With r2SCAN+rVV10, we obtain for the reaction N-H* + SiH2(NHtBu)2 → N-SiH2(NHtBu)* + tBuNH2 (first ligand exchange) on NH2/NH-terminated β-Si3N4(0001) (6.0 NH2 nm⁻², 6.0 NH nm⁻²) (1.50 nm² cell) a length of the new Si-N bond in the product of 1.70 Å.